Simulation summary

## Si in No. 227, [111] tensile test at a constant confining pressure of 8 GPa, other stresses relaxed, stress and strain measured from the hydrostatically compressed state
r²SCAN results
spacing of the Si-Si neighbours stretched most by the load at 27.5% strain in tension: 2.858 Å

## CoSi2 in Fm-3m, fluorite-type structure, under a constant hydrostatic pressure of 8 GPa, in tension along [100], other stresses relaxed, stress and strain counted from the hydrostatic state
r²SCAN results
remark: run without spin, though a magnetic state lies lower at the highest stress; past the first instability in r2SCAN
spacing of the Si-Si neighbours stretched most by the load at 30% strain in tension: 3.411 Å
spacing of the Si-Si neighbours stretched most by the load at 32.5% strain in tension: 3.476 Å
spacing of the Si-Si neighbours stretched most by the load at 35% strain in tension: 3.542 Å
spacing of the Si-Si neighbours stretched most by the load at 37.5% strain in tension: 3.608 Å
spacing of the Si-Si neighbours stretched most by the load at 40% strain in tension: 3.673 Å
spacing of the Si-Si neighbours stretched most by the load at 42.5% strain in tension: 3.739 Å